{"compound": "FeV₂O₆(110) slab", "space_group": "C2/c", "method": "r2SCAN+U", "E_ads(H) on an anion [eV]": -0.36}
{"compound": "Gd₂W₄O₁₅(010) slab", "space_group": "P2₁/c", "method": "r2SCAN+U", "E_ads(H) on an anion [eV]": -0.21}
{"compound": "yttrium molybdate (Y₂Mo₃O₁₂)", "space_group": "Pba2", "system": "(001) surface plane", "method": "DFT-r2SCAN", "E_ads(H) on an anion [eV]": 0.57}
{"compound": "beta-VTeO₄(010) slab", "method": "r2SCAN+U", "E_ads(H) on an anion [eV]": -0.15}
{"compound": "RaV2O6", "space_group": "Pnma", "system": "(012) surface", "method": "DFT-r2SCAN", "E_ads(H) on an anion [eV]": -0.47}
{"compound": "alpha-strontium metatantalate(101) slab", "system": "on: anion", "method": "DFT-r2SCAN", "E_ads(H) on an anion [eV]": 0.88}
{"compound": "geikielite (magnesium titanium trioxide)", "system": "(0001) surface plane, on: anion", "method": "r2SCAN+U", "E_ads(H) on an anion [eV]": 0.51}
{"compound": "Gd₂Mo₄O₁₅(11̄0) slab", "space_group": "P1̄", "method": "r2SCAN+U", "E_ads(H) on an anion [eV]": -0.73}
{"compound": "Rb₂TiAs₂O₈(100) slab", "space_group": "Pnma", "system": "on: anion", "method": "DFT-r2SCAN", "E_ads(H) on an anion [eV]": 0.21}
{"compound": "Li₂CoSnO₄(111) slab", "space_group": "P2/m", "method": "r2SCAN+U", "E_ads(H) on an anion [eV]": -0.12}
{"compound": "rock-salt magnesium monoxide(100) slab", "method": "r2SCAN+U", "E_ads(H) on an anion [eV]": 2.12}